DFT results

| formula | symmetry | case | functional | remark | result |
|---|---|---|---|---|---|
| trimethylsilylated α-cristobalite SiO2(101) (2.4 OSiMe3/nm², 2.4 OH/nm²) | - | C atom (in a molecule with no bond to the surface; bonded to H, O and 2 C) of intact adsorbed iPrOH, θ = 0.61 nm⁻² | r2SCAN on r2SCAN+rVV10 geometries | one of several forms of this termination | ground-state QTAIM charge of C 0.48 e; net Bader charge of the core-ionized carbon atom, core-hole charge included -0.58 e; ΔN_Bader of the adsorbate (core-hole state minus ground state, overestimates charge transfer) 0.09 |
| sinoite (Si2N2O) | - | N–H defect pair (N(O)–H(i)), charge -1, spin 1/2, about Cs symmetry, nucleus: O with 2 Si at 1.62 to 1.63 Å, 3.81 Å from the atom with the most spin, mean of 2 alike | r2SCAN on HSE06 geometries | this charge is never the stable one | ¹⁷O NQCC -5.17 MHz; net spin within the atom's Voronoi cell 0.004 electrons |
| clean (111) surface of bixbyite In2O3 | - | reaction In(dmae)* + Hdmae(g) → In(dmae)2* + H* (on O) (dmae = 2-dimethylaminoethoxide) at a top In atom (originally bonded to 5 O), 1.78 nm² supercell | r2SCAN+rVV10 | not checked against measurements; a state may be metastable | reaction energy of ligand uptake -0.95 eV |
| gas-phase ion-pair formation e⁻ + NiCp(OH) → NiCp⁺ + OH⁻ + e⁻ | - | - | PBE0-D3(BJ)//ωB97X-D3(BJ) | not checked against measurements | Eth (thermochemical, 0 K) 9.21 eV |
| C | Fd-3m | Na substitutional (Na(C)), charge state 0, 3 unpaired spins | HSE06 (partly with r2SCAN force constants) + T-matrix and Boltzmann transport | the same calculation in r2SCAN missed its lab check; leaves out scattering by the defect's spin or reorientation; rough, as it's largely extrapolated to long waves; from a small supercell, whose images affect the defect strongly; rough, as an atom is too loosely held to be harmonic | κ_lat(300 K) at a defect concentration of 1×10²¹ cm⁻³ 114 W/m-K |
| a-InGaZnO4 (cooling rate 270 K/ps) | - | O atom (bonded to 2 In and 1 Ga; 3.64 Å from the defect) at an O vacancy (charge +2; the missing O was bonded to 2 In and 1 Ga; nearest metals Ga at 2.1 Å, In at 2.4 Å, In at 2.8 Å, Ga at 3.5 Å and In at 3.8 Å) | r2SCAN | such values missed their lab check; a learned potential made the glass; includes a lasting rearrangement of the glass | ¹⁷O quadrupole coupling constant (C_Q) 5.00 MHz; asymmetry ηQ of the quadrupole coupling tensor 0.41 |
| bare cubic TaN(100), distorted | - | surface Ta atom (bonded to 5 N, and to C of the adsorbate; 0.5 Å below the adsorbate-free surface's top heavy atom) beside reacted CF4 (split into CF2 (on Ta) and 2 × F (on Ta)), coverage 0.65 per nm² | PBEsol ΔSCF on r2SCAN+rVV10 geometries | its lab check passed, but had no case like this; the thin slab distorts; the surface is metastable, as it has a lower form; the slab is probably too thin, so it may be 0.4 eV off; other products may be lower | Ta 4f7/2 CLS relative to the substrate component -0.60 eV |
| monoclinic (P21/c) HfO2 with Zr on 75% of the cation sites, with the dopants filling adjacent cation planes in turn, normal to the polar phase's c axis | - | stress-free, Zr24Hf8O64 cell | LDA | not checked against measurements | energy relative to the polar orthorhombic Pca2_1 phase -41.7 meV per formula unit |